When an O atom (bonded to 1 In and 3 Zn at 1.91 to 2.30 Å) in a-InGaZnO₄ cooled at a rate of 270 × 10¹² K/s (non-defective cell, melt-quench realization 4) is calculated with LAK on r2SCAN geometries (remark: such values missed their lab check; a learned potential made the glass), the electric quadrupole coupling constant C_Q of the O-17 nucleus is 3.34 MHz.